Calculated properties

At the ωB97M-V//r2SCAN+rVV10 with a CCSD(T) cluster correction level, the ligand transfer O* + SiF4 → O-SiF3* + F*, which hands F to a top Si atom (originally bonded to 4 O) on a-SiO₂ carrying 1.4 free OH nm⁻² (1.45 nm² cell) (remark: not checked against measurements; one patch of a glass that a learned potential made; the site is in a strained three-membered ring; the surface is metastable, as it has a lower form) shows a reactant adsorption energy before reaction (negative means binding) of -0.48 eV and a reaction energy from the separated reactants to the product of -1.84 eV.